Computed values

YZn3Ru2 [Cmmm] | PET-OMat-S (machine-learned potential) | lowest zone-centre optic mode frequency (negative when imaginary): 24.98 cm⁻¹
W2Nb2CN [P3m1] | hybrid DFT (HSE06) | lowest zone-centre optic mode frequency (negative when imaginary): 68.71 cm⁻¹